According to r2SCAN, EuAl2Ge2 in P-3m1 has a field gradient Vzz (Eu) of -0.14 ×10²¹ V/m², a field gradient's asymmetry (Eu) of 0.00, a quadrupole coupling size (Eu) of 3.13 MHz, a highest NQR line (Eu) of 0.939 MHz, a field gradient Vzz (Al) of -0.04 ×10²¹ V/m² and a field gradient's asymmetry (Al) of 0.00.
According to r2SCAN+rVV10, K3NpSn2Te6 in C2/m has a magnetic moment of 0.0 μB per atom.